With r²SCAN, we obtain for Pb<sub>2</sub>CrO<sub>5</sub> (space group C2/m) a shortest Cr–neighbor distance in the first coordination shell of 1.640 Å and a maximum distance from Cr to its first-shell neighbors of 1.653 Å.